Simulation summary

According to a mean-field microkinetic model on r2SCAN+rVV10//rev-vdW-DF2 (worse than guessing on published processes), thermal ALD of MoSi2 on Si-terminated tetragonal MoSi2(112) from Mo((CH3)3CN)2(N(CH3)2)2, then SiHCl3, then H2 (doses: 10 Pa for 2 s then 100 Pa for 10 s then 100 Pa for 10 s, with 5 s purges) (remark: this model missed its lab check; growth from the precursor alone may be false; the model has no sink for the precursor's carbon, so any that stays limits growth; some by-products' volatility is assumed; saturation is unsure, as dense layers rebuild the surface; no growth of MoSi2, with solid Si3N4 favoured; that may be false, as this functional puts deposition too far uphill; the precursor alone deposits more if its residues can form a compound; not yet steady) has a net Mo gain per ALD cycle at a substrate temperature of 300 °C of 0.0054 atoms/nm² and a net Si gain per ALD cycle at a substrate temperature of 300 °C of 0.00 atoms/nm².
At the a mean-field microkinetic model on r2SCAN+rVV10//rev-vdW-DF2 (worse than guessing on published processes) level, two-step molybdenum thermal ALD on a Mo(110) substrate with a MoCl4–AlH3(N(CH3)3) pulse sequence (doses: 10 Pa for 2 s then 100 Pa for 10 s, with 5 s purges) (remark: this model missed its lab check; saturation is unsure, as dense layers rebuild the surface; the cycles deposit an excess of the co-reactant's metal, off the film's composition, with solid MoC favoured; the co-reactant alone keeps depositing its own metal) shows a net Mo gain per ALD cycle at a substrate temperature of 200 °C of 27 atoms/nm² and a net Mo gain per ALD cycle at a substrate temperature of 300 °C of 25 atoms/nm².
According to a mean-field microkinetic model on rev-vdW-DF2 (worse than guessing on published processes), thermal ALD of Mo3Si on Si-terminated Mo3Si(110) from Mo((CH3)3CN)2(N(CH3)2)2, then SiH3N(CH3)2 (doses: 10 Pa for 2 s then 100 Pa for 10 s, with 5 s purges) (remark: this model missed its lab check; growth from the precursor alone may be false; the model has no sink for the precursor's carbon, so any that stays limits growth; saturation is unsure, as dense layers rebuild the surface; no growth of Mo3Si, with solid Si3N4 favoured; that may be false, as this functional puts deposition too far uphill; not yet steady) has a net Mo gain per ALD cycle at a substrate temperature of 100 °C of 0.025 atoms/nm² and a net Si gain per ALD cycle at a substrate temperature of 100 °C of 0.00 atoms/nm².